Calculated properties

crystal, space group, system, functional, remark, result
VSnPtSe6, Cm, -, r2SCAN+D3(BJ), -, net magnetic moment 0.2 μB per atom
Co₅NiIn₂, I4/mmm, -, r2SCAN meta-GGA, doubtful: it includes the strain energy of another functional's geometry, energy of mixing from Ni3In and Co3In in the Pm-3m structure -16.81 meV/atom
PtPd₅GeSi₂(0 1 0), Amm2, d_slab = 22.3 Å, DFT-LDA, doubtful: it includes the strain energy of another functional's geometry, surface energy 1.9 J/m²
Zr3NbN4, R-3m, "Ta substituting for Nb, 1 in 4", HSE06 hybrid DFT, -, substitution energy 0.1 eV